First-principles data

amorphous In-Ga-Zn oxide (In:Ga:Zn = 2:1:3), H atom (neighbours In at 1.74 Å (which has 5 O); nearest O at 2.46 and 2.51 Å) at an O vacancy holding one H (charge -1; as H on metal; the missing O was bonded to 1 In, 1 Ga and 1 Zn; nearest metals Zn at 1.7 Å, Ga at 1.7 Å, In at 2.3 Å, In at 2.8 Å and Zn at 3.2 Å); HSE06 on r2SCAN geometries (remark: such values missed their lab check, which had only other elements; a learned potential made the glass; it may ionize in a larger cell; metals trap two of the electrons, and in HSE06 such forms are almost never as stable as charge +1); C_Q(²H) 0.062 MHz; asymmetry parameter of the nuclear quadrupole interaction 0.06
amorphous In-Ga-Zn oxide (In:Ga:Zn = 3:2:1), H atom (neighbours Ga at 1.73 Å (which has 5 O), Ga at 1.92 Å (4 O); nearest O at 2.37 and 2.50 Å) at interstitial H (charge -1; as H on metal; nearest metals Ga at 1.7 Å, Ga at 1.9 Å, Ga at 2.8 Å, Ga at 2.9 Å and In at 3.3 Å); r²SCAN (remark: such values missed their lab check, which had only other elements; a learned potential made the glass; usually not the lowest form at this charge); C_Q(²H) 0.063 MHz; asymmetry parameter of the nuclear quadrupole interaction 0.06
amorphous 3:1:1 indium-gallium-zinc oxide, H atom (neighbours In at 1.71 Å (which has 3 O); nearest O at 2.35 and 2.47 Å) at an O vacancy holding one H (charge -1; as H on metal; the missing O was bonded to 3 In and 1 Ga; nearest metals Ga at 1.6 Å, In at 1.8 Å, In at 2.3 Å, In at 2.7 Å and In at 3.4 Å); LAK on r2SCAN geometries (remark: such values missed their lab check, which had only other elements; a learned potential made the glass; metals trap two of the electrons, and in HSE06 such forms are almost never as stable as charge +1); C_Q(²H) 0.070 MHz; asymmetry parameter of the nuclear quadrupole interaction 0.09
amorphous Ga-Zn oxide (Ga:Zn = 2:1), H atom (neighbours Zn at 1.63 Å (which has 3 O), Zn at 1.67 Å (3 O); nearest O at 2.41 and 2.61 Å) at interstitial H (charge -1; as H on metal; nearest metals Zn at 1.6 Å, Zn at 1.7 Å, Zn at 2.8 Å, Ga at 3.0 Å and Zn at 3.1 Å); LAK on r2SCAN geometries (remark: such values missed their lab check, which had only other elements; a learned potential made the glass; usually not the lowest form at this charge); C_Q(²H) 0.079 MHz; asymmetry parameter of the nuclear quadrupole interaction 0.28